First-principles data

Task: estimate the PBEsol ΔSCF on r2SCAN+rVV10 geometries result for a surface O atom (bonded to 2 Zr, and to Hf of the adsorbate; 0.3 Å below the adsorbate-free surface's top heavy atom) beside the adsorbed product of the step O-H* + HfCl4 → O-HfCl3* + HCl on hydroxylated monoclinic ZrO2(-111), with 4.5 bridging OH per nm² (coverage 0.75 per nm²) (remark: its lab check passed, but had no case like this; the product may have lower forms).
Answer: O 1s core-electron binding energy (CEBE) from the adsorbate-free substrate's vacuum level on a scale anchored to one measured line 534.55 eV and O 1s binding energy shift relative to the substrate peak -0.28 eV

Task: estimate the r2SCAN ΔSCF on r2SCAN+rVV10 geometries result for a surface O atom (bonded to Si, and to Si of the adsorbate; 0.4 Å below the adsorbate-free surface's top heavy atom) beside the adsorbed product of the step O-SiCl3* + H2O → O-SiCl2(OH)* + HCl (earlier: SiCl4 binds at O-H and loses Cl as HCl) on α-cristobalite SiO2(101) with 4.9 Q³ silanols/nm² (adsorption density 0.61 nm⁻²) (remark: its lab check passed, but had no case like this; the product may have lower forms).
Answer: O 1s core-electron binding energy (CEBE) from the adsorbate-free substrate's vacuum level on a scale anchored to one measured line 538.18 eV, O 1s binding energy shift relative to the substrate peak 0.20 eV, O 1s initial-state shift vs. the substrate line 0.22 eV and final-state relaxation term in BE(O 1s) − BE(substrate O 1s) -0.02 eV

Q: What does HSE06 ΔSCF on r2SCAN+rVV10 geometries give for a surface O atom (bonded to H and 2 Hf; donating an H bond to Br; 0.4 Å below the adsorbate-free surface's top heavy atom) beside reacted HBr (split into Br (on Hf) and H (on O)) on aminated monoclinic HfO2(001) slab with 3.8 NH2 and 3.8 OH per nm², both in bridge sites (adsorption density 0.95 nm⁻²) (remark: its lab check passed, but had no case like this; the surface is metastable, as it has a lower form; other products may be lower)?
A: The O 1s core-electron binding energy (CEBE) from the adsorbate-free substrate's vacuum level on a scale anchored to one measured line is 536.12 eV and the O 1s binding energy shift relative to the substrate peak is 1.42 eV.

Task: estimate the r2SCAN ΔSCF on r2SCAN+rVV10 geometries result for a surface O atom (bonded to H and 2 Al, and to Sn of the adsorbate; donating 2 H bonds to O; 0.1 Å above the adsorbate-free surface's top heavy atom) beside reacted SnF4 (split into F3HOSn (with OH from the slab, on O) and F (on Al)) on hydroxylated α-Al2O3(0001), with 15.3 bridging OH per nm² (coverage 0.73 per nm²) (remark: its lab check passed, but had no case like this; other products may be lower).
Answer: O 1s core-electron binding energy (CEBE) from the adsorbate-free substrate's vacuum level on a scale anchored to one measured line 536.97 eV, O 1s binding energy shift relative to the substrate peak 2.73 eV, O 1s initial-state shift vs. the substrate line 2.48 eV and final-state relaxation term in BE(O 1s) − BE(substrate O 1s) 0.25 eV

Q: What does r2SCAN ΔSCF give for an O atom (bonded to 1 Si at 1.63 Å and 2 Al at 1.78 to 2.00 Å; bonded to the added Si; 3.3 Å into the amorphous Al2O3 from the electrode's outer plane) at Si on Al's site (2.9 Å into the amorphous Al2O3 from the electrode's outer plane) in a stack of Mo(110)/a-Al2O3/Mo(110) stack with 6.2 extra O atoms per nm² (remark: atoms' shifts narrowly missed their lab check; one small model of the interface; the stack has a lower, rebuilt form; includes a wider rearrangement of the stack; the oxide's binding energies are probably too high)?
A: The O 1s XPS peak position in binding energy (E_F = 0, calibrated to one measured peak) is 533.31 eV.

Q: What does r2SCAN ΔSCF on r2SCAN+rVV10 geometries give for an O atom (bonded to C, and to 2 W of the surface) of intact adsorbed HCOOH on clean W(110) surface (adsorption density 0.88 nm⁻²) (remark: its lab check passed, but had no case like this)?
A: The BE(O 1s) relative to the Fermi edge with single-line experimental calibration is 531.59 eV.

Q: What does PBEsol ΔSCF on r2SCAN+rVV10 geometries give for a surface O atom (bonded to 2 H and Zn; donating an H bond to Cl, donating an H bond to O; 0.7 Å above the adsorbate-free surface's top heavy atom) beside reacted SiCl4 (split into Cl3Si (on O) and Cl (on Zn)) on hydroxylated wurtzite ZnO(0001), with 5.6 bridging OH per nm² (coverage 0.92 per nm²) (remark: its lab check passed, but had no case like this; the slab has an unscreened polarization field; the slab's own field lowers the top's lines by roughly 0.2 eV against the substrate's; other products may be lower)?
A: The O 1s core-electron binding energy (CEBE) from the adsorbate-free substrate's vacuum level on a scale anchored to one measured line is 536.26 eV and the O 1s binding energy shift relative to the substrate peak is 2.73 eV.

Task: estimate the PBEsol ΔSCF on r2SCAN+rVV10 geometries result for an O atom (in C2H5O; bonded to C, and to Si of the surface) of reacted MeCHO (turned into C2H5O (with H from the slab, on Si)) on H-terminated Si(100)-(2×1) (one H per dimer atom) (adsorption density 0.85 nm⁻²) (remark: other products may be lower).
Answer: O 1s core-electron binding energy (CEBE) from the adsorbate-free substrate's vacuum level on a scale anchored to one measured line 536.29 eV

Task: estimate the PBEsol ΔSCF on r2SCAN+rVV10 geometries result for an O atom (bonded to H and C; donating an H bond to N) of intact adsorbed acetic acid on clean TiN(100) slab (adsorption density 0.86 nm⁻²) (remark: its lab check passed, but had no case like this; the hole is probably overscreened in this small cell).
Answer: BE(O 1s) relative to the Fermi edge with single-line experimental calibration 533.63 eV

Q: What does RPBE ΔSCF on r2SCAN+rVV10 geometries give for a surface O atom (bonded to 3 Mo, and to Si of the adsorbate; 0.1 Å above the adsorbate-free surface's top heavy atom) beside intact adsorbed SiMe2(NMe2)2 on Mo(110) surface with a 1/2 ML (2×1) oxygen overlayer in threefold sites (adsorption density 0.89 nm⁻²) (remark: its lab check passed, but had no case like this)?
A: The BE(O 1s) relative to the Fermi edge with single-line experimental calibration is 530.90 eV.

Q: What does r2SCAN ΔSCF on r2SCAN+rVV10 geometries give for an O atom (in H3O4Ru; bonded to Ru) of reacted RuO4 (split into ORu (on C and Si) and 3 × OH (with H from the slab, on Si)) on H-terminated 4H-SiC(0001) (one H per surface Si) (adsorption density 1.02 nm⁻²) (remark: its lab check passed, but had no case like this; other products may be lower)?
A: The O 1s core-electron binding energy (CEBE) from the adsorbate-free substrate's vacuum level on a scale anchored to one measured line is 534.19 eV.

Q: What does LAK ΔSCF on r2SCAN geometries give for an O atom (bonded to 3 Hf at 2.03 to 2.23 Å; 2.6 Å from the defect's centre; 4.5 Å into the amorphous HfO2 from the electrode's outer plane) at an O vacancy (4.2 Å into the amorphous HfO2 from the electrode's outer plane) in a stack of amorphous HfO2 between TiN(001) electrodes with 5.2 more O per nm² (remark: atoms' shifts narrowly missed their lab check; one small model of the interface; the stack has a lower, rebuilt form; includes a wider rearrangement of the stack; atoms move off their sites; the defect has rebonded away from its first site; the oxide's binding energies are probably too high)?
A: The O 1s XPS peak position in binding energy (E_F = 0, calibrated to one measured peak) is 530.56 eV.

Task: estimate the HSE06 ΔSCF on r2SCAN+rVV10 geometries result for a surface O atom (bonded to H and Ga, and to Si of the adsorbate; 0.2 Å above the adsorbate-free surface's top heavy atom) beside intact adsorbed SiH2I2 on non-crystalline InGaZnO4 carrying 6.9 OH per nm² of surface (adsorption density 0.86 nm⁻²) (remark: its lab check passed, but had no case like this; one small patch, and a learned potential made the glass; the surface is metastable, as it has a lower form; at best metastable, as a reacted form is lower).
Answer: O 1s core-electron binding energy (CEBE) from the adsorbate-free substrate's vacuum level on a scale anchored to one measured line 538.49 eV and O 1s binding energy shift relative to the substrate peak 3.95 eV

Q: What does PBEsol ΔSCF on r2SCAN+rVV10 geometries give for an O atom (bonded to S, and to Ru of the surface) of intact adsorbed MeSO3H on (2×2)-O/Ru(0001) (0.25 ML, hcp hollow) (adsorption density 0.99 nm⁻²) (remark: its lab check passed, but had no case like this; at best metastable, as a reacted form is lower)?
A: The BE(O 1s) relative to the Fermi edge with single-line experimental calibration is 532.03 eV.

Task: estimate the r2SCAN ΔSCF on r2SCAN+rVV10 geometries result for a surface O atom (bonded to 3 Ge; 3.7 Å below the surface's top heavy atom; one of 6 alike) of F-terminated rutile GeO2(110) (terminal F: 5.6 nm⁻², bridging F: 5.6 nm⁻²) (remark: its lab check passed, but had no case like this).
Answer: O 1s core ionization energy (vacuum-level reference, calibrated using one measured peak) 539.16 eV, O 1s binding energy shift relative to the substrate peak -0.15 eV, O 1s initial-state shift vs. the substrate line -0.12 eV and final-state relaxation term in BE(O 1s) − BE(substrate O 1s) -0.03 eV

Q: What does r2SCAN ΔSCF give for an O atom (bonded to 3 Hf at 2.07 to 2.23 Å; 5.0 Å into the amorphous HfO2 from the electrode's outer plane) in a stack of W(110)/a-HfO2/W(110) stack with 6.2 extra O atoms per nm² (remark: atoms' shifts narrowly missed their lab check; one small model of the interface; the stack has a lower, rebuilt form; the oxide's binding energies are probably too high)?
A: The O 1s XPS peak position in binding energy (E_F = 0, calibrated to one measured peak) is 531.01 eV.